Simulation summary

CuAg [P-6m2] was studied in MS2, where its average volume per atom equals 14.3 Å³ per atom. Within GFN1-xTB (tight binding), Mo₃S₃Se₂Te [P3m1] (remark: doubtful: it relaxed to a cell whose proportions differ from the given one's by over 8%) is found to have an average volume per atom of 18.6 Å³ per atom. TaRu₃Al₂ [P4/mmm] was studied in MACE-MPA-0 (machine-learned potential), where its average volume per atom equals 14.5 Å³ per atom. Y₂AgO₂ [Fmmm] was studied in HISS, where its average volume per atom equals 18.3 Å³ per atom.